| formula | space group | theory | mean distance to the closest neighbouring atom [Å] | unit-cell edge length a [Å] | unit-cell parameter b [Å] | cell length c [Å] | average distance from the Sn site to its 10 nearest neighbors [Å] |
|---|---|---|---|---|---|---|---|
| Hf3TiSn2 | Fmm2 | PBEsol | 2.806 | 5.548 | 9.359 | 9.668 | 2.891 |